the aqueous conversion of [La(C2H4NO2)(OH)(H2O)7]⁺ (tricapped trigonal prismatic, singlet, ligand bound by 1 carboxyl O) to [La(C2H4NO2)(OH)(H2O)3]⁺ (octahedral, singlet, ligand bound by 1 amine N and 1 carboxyl O) (balanced by liquid water; ligand, in any protonation state: glycinate) was studied in LC-ωPBE-D3(BJ)/SMD//B3LYP-D4 with no outer waters (remark: not checked against measurements), where its ΔG° at 25 °C equals -26.8 kJ mol⁻¹.

the aqueous conversion of [AsO2(C2O4)(OH)]²⁻ (tetrahedral, singlet, ligand bound by 1 carboxyl O) to [As(C2O4)(OH)5]²⁻ (octahedral, singlet, ligand bound by 1 carboxyl O) (balanced by liquid water; ligand, in any protonation state: oxalate) was studied in ωB97M-V/SMD//B3LYP-D4 with 12 explicit outer waters and a learned potential's vibrations (remark: not checked against measurements; unsure by about 10 kJ/mol), where its ΔG° at 25 °C equals 27.0 kJ mol⁻¹.

Within r²SCAN-D4/SMD//B3LYP-D4 with no outer waters, the aqueous conversion of [Cu(NH3)(H2O)5]³⁺ (octahedral, triplet) to [Cu(NH3)(H2O)5]³⁺ (octahedral, singlet) (remark: not checked against measurements) is found to have a ΔG° at 25 °C of 55.9 kJ mol⁻¹.

Within ωB97M-V/SMD//B3LYP-D4 with 12 explicit outer waters and a learned potential's vibrations, the aqueous conversion of [Pb(C2O4)(OH)(H2O)2]⁻ (square pyramidal, singlet, ligand bound by 2 carboxyl O) to [Pb(C2O4)(OH)(H2O)]⁻ (pyramidal, with the ion at the apex, singlet, ligand bound by 2 carboxyl O) (balanced by liquid water; ligand, in any protonation state: oxalate) (remark: not checked against measurements; unsure by about 10 kJ/mol) is found to have a ΔG° at 25 °C of 2.0 kJ mol⁻¹.

the aqueous conversion of [Sb(C6H4O7)(H2O)2]⁻ (roughly square pyramidal, singlet, ligand bound by 1 alcohol O and 2 carboxyl O) to [Sb(C6H5O7)(OH)]⁻ (seesaw, singlet, ligand bound by 1 alcohol O and 2 carboxyl O, protonated at carboxyl O) (balanced by liquid water; ligand, in any protonation state: citrate) was studied in r²SCAN-D4/SMD//B3LYP-D4 with no outer waters (remark: not checked against measurements), where its ΔG° at 25 °C equals -6.7 kJ mol⁻¹.

the coordination change in water from six-coordinate octahedral [Ti(NH$_{3}$)(OH)$_{4}$(H$_{2}$O)] to five-coordinate trigonal bipyramidal [Ti(NH$_{3}$)(OH)$_{4}$] (both in the singlet state) (balanced by liquid water) was studied in ωB97M-V/SMD//B3LYP-D4 with 12 explicit outer waters and a learned potential's vibrations (remark: not checked against measurements; unsure by about 10 kJ/mol; a structure keeps a stray imaginary mode), where its ΔG° at 25 °C equals 8.0 kJ mol⁻¹.

the aqueous conversion of [WCl2(OH)3(H2O)]⁻ (octahedral, triplet) to [WCl2(OH)3]⁻ (trigonal bipyramidal, triplet) (balanced by liquid water) was studied in ωB97M-V/SMD//B3LYP-D4 with no outer waters (remark: not checked against measurements), where its ΔG° at 25 °C equals 0.0 kJ mol⁻¹.

Within PBE0-D3(BJ)/SMD//B3LYP-D4 with no outer waters, the aqueous conversion of [Ba(C6H4O2)(OH)(H2O)6]⁻ (distorted capped square antiprismatic, singlet, ligand bound by 2 phenolic O) to [Ba(C6H4O2)(OH)(H2O)5]⁻ (dodecahedral, singlet, ligand bound by 2 phenolic O) (balanced by liquid water; ligand, in any protonation state: catecholate) (remark: not checked against measurements) is found to have a ΔG° at 25 °C of -1.4 kJ mol⁻¹.